Calculated properties

beta-hafnium oxyphosphate by HSE06 -> ΔEf -3.02 eV per atom
La3NiPt4 [P-6] by r2SCAN -> ΔEf -1.02 eV per atom
LiTcO4 [Fd-3m] by PBEsol -> ΔEf -1.66 eV per atom
MoO3·H2O [P1] by r2SCAN+rVV10 -> ΔEf -1.64 eV per atom; vs experimental value: H2MoO4 (P-1): formation enthalpy -1046 kJ/mol, or -1.5487 eV/atom (white form)